ZrGe$_{2}$O$_{6}$ [#5] / r2SCAN meta-GGA / crystal density 3.76 g/cm^3 / formation energy with respect to competing phases 162 meV/atom / atomization energy per atom 5.70 eV/atom
FeTiO3 [P-1] / r2SCAN+U / crystal density 4.74 g/cm^3 / formation energy with respect to competing phases -15 meV/atom; vs expt.: FeTiO3 (ilmenite, R-3): density = 4.8 g/cm³ (specific gravity)
SbS$_{3}$F$_{5}$ [#5] / r2SCAN meta-GGA / crystal density 2.79 g/cm^3 / formation energy with respect to competing phases 66 meV/atom / atomization energy per atom 3.31 eV/atom
intermetallic NaHoIn$_{6}$ [#123] / r2SCAN meta-GGA / crystal density 7.43 g/cm^3 / electronic DOS g(E$_{F}$) 0.33 per eV per atom
Nb2NClF6 [Pma2] / r2SCAN+D4 / crystal density 3.40 g/cm^3
intermetallic SrMg$_{2}$Bi$_{2}$ [#164] / r2SCAN+rVV10 / crystal density 5.82 g/cm^3 / formation energy with respect to competing phases -105 meV/atom / atomization energy per atom 2.89 eV/atom
In$_{2}$O$_{2}$CN$_{2}$ [#164] / r2SCAN meta-GGA / crystal density 5.74 g/cm^3 / formation energy with respect to competing phases 71 meV/atom / atomization energy per atom 4.79 eV/atom
RaSrNH [R-3m] / r2SCAN+rVV10 / crystal density 6.23 g/cm^3 / formation energy with respect to competing phases 14 meV/atom / atomization energy per atom 3.35 eV/atom
niobium germanide (NbGe$_{2}$) [#70] / r2SCAN meta-GGA / crystal density 8.08 g/cm^3 / atomization energy per atom 5.02 eV/atom / electronic DOS g(E$_{F}$) 0.338 per eV per atom; vs expt.: NbGe2 (CrSi2 type, P6222): density = 8.2 g/cm³ (x-ray density)
KBe$_{2}$BO$_{3}$F$_{2}$ [#155] / r2SCAN meta-GGA / crystal density 2.44 g/cm^3 / formation energy with respect to competing phases -26 meV/atom / atomization energy per atom 5.81 eV/atom; vs expt.: density = 2.41 g/cm³ (single crystal)
technetium aluminum silicide (Tc$_{2}$AlSi) [#225] / DFT (PBE) / crystal density 7.72 g/cm^3 / formation energy with respect to competing phases 176 meV/atom / atomization energy per atom 5.79 eV/atom / electronic DOS g(E$_{F}$) 0.89 per eV per atom
calcium thallium fluoride (Ca$_{4}$Tl$_{3}$F$_{2}$) [#139] / r2SCAN+rVV10 / crystal density 6.39 g/cm^3 / formation energy with respect to competing phases 33 meV/atom / atomization energy per atom 3.72 eV/atom / electronic DOS g(E$_{F}$) 0.46 per eV per atom